Simulation summary

Q: What does DFT (r2SCAN) give for HgSiSe3 (C222_1)?
A: The E_f is -0.40 eV/atom.

Q: What does DFT-PBE give for LuAuSe2 (Pnnm)?
A: The E_f is -1.07 eV/atom.

Q: What does DFT (r2SCAN) give for SrMg4Sn4 (P4/mmm)?
A: The E_f is -0.30 eV/atom.

Measurements on LiBH4 (Pnma) find a formation enthalpy of -186.6 kJ/mol (298 K).
Task: estimate the DFT (r2SCAN) result for hexagonal LiBH4 (P63mc).
Answer: E_f -0.34 eV/atom

Q: What does DFT (r2SCAN) give for Sr2RhTaO6 (I4/m)?
A: The E_f is -2.75 eV/atom.

Q: What does r²SCAN+rVV10 give for LaIrSi2P (I4mm)?
A: The E_f is -0.97 eV/atom.

Task: estimate the DFT (r2SCAN) result for Na5Sn2 (R-3m).
Answer: E_f -0.24 eV/atom

Experiment gives MoO2Br2 (phase not stated) a formation enthalpy of -150.4 kcal/mol (298 K).
Task: estimate the optB86b-vdW result for MoO2Br2 (Fmm2).
Answer: E_f -1.36 eV/atom

Q: What does hybrid DFT (HSE06) give for Li3LaO3 (P63/mmc)?
A: The E_f is -2.23 eV/atom.

Q: What does r²SCAN+rVV10 give for KSr3H3I4 (Pmm2)?
A: The E_f is -1.38 eV/atom.

Task: estimate the r²SCAN+rVV10 result for CsSeCN (P4/nmm).
Answer: E_f -0.44 eV/atom

Q: What does rev-vdW-DF2 give for Bi3Ir2I3 (R32)?
A: The E_f is 0.04 eV/atom.

Q: What does r²SCAN+rVV10 give for Ag2SrSnSe4 (I222)?
A: The E_f is -0.80 eV/atom.

Task: estimate the DFT (r2SCAN) result for MgNb2O4 (Cm).
Answer: E_f -2.70 eV/atom

As measured, ZrB2 (P6/mmm) has a formation enthalpy of -76 kcal/mol.
Q: What does DFT (r2SCAN) give for AlB2-type ZrB2 (P6/mmm)?
A: The E_f is -1.07 eV/atom.

Task: estimate the DFT (r2SCAN) result for ReRhPt (I4mm).
Answer: E_f -0.17 eV/atom

Task: estimate the DFT (r2SCAN) result for TaNb2Pd2 (I4/mmm).
Answer: E_f -0.27 eV/atom

Q: What does DFT (r2SCAN) give for YCuSi (P-6m2)?
A: The E_f is -0.72 eV/atom.

Q: What does r²SCAN+rVV10 give for Na2LiPr3Cl12 (P3)?
A: The E_f is -2.53 eV/atom.

Task: estimate the r²SCAN+rVV10 result for CdZnSe2 (P3m1).
Answer: E_f -0.75 eV/atom

Q: What does DFT (r2SCAN) give for CaLa3P2Se2 (R-3m)?
A: The E_f is -2.10 eV/atom.

Task: estimate the hybrid DFT (HSE06) result for ZrNF (P2_1/c).
Answer: E_f -2.71 eV/atom

Task: estimate the r²SCAN+rVV10 result for RaThTe4 (P2_1).
Answer: E_f -1.44 eV/atom

Task: estimate the r²SCAN+rVV10 result for Li3Zn3Si (P-3m1).
Answer: E_f -0.20 eV/atom

Task: estimate the r²SCAN+rVV10 result for SrMnSn (P4/nmm).
Answer: E_f -0.55 eV/atom

Task: estimate the DFT-PBEsol result for NbCoP (Pnma).
Answer: E_f -1.02 eV/atom

Q: What does r²SCAN+rVV10 give for Pb2Ru(CN)6 (P-3)?
A: The E_f is 0.14 eV/atom.

Q: What does DFT (r2SCAN) give for SrInPbH (P3m1)?
A: The E_f is -0.43 eV/atom.

Task: estimate the r²SCAN+rVV10 result for La4Zn3Sb8 (P-4m2).
Answer: E_f -0.86 eV/atom

Q: What does hybrid DFT (HSE06) give for ZrB2O4F2 (Fmm2)?
A: The E_f is -3.01 eV/atom.

Q: What does r²SCAN+rVV10 give for Y2Br3Cl3 (R3)?
A: The E_f is -2.40 eV/atom.

Q: What does r²SCAN+rVV10 give for NaGa5Ge (P4/nmm)?
A: The E_f is 0.04 eV/atom.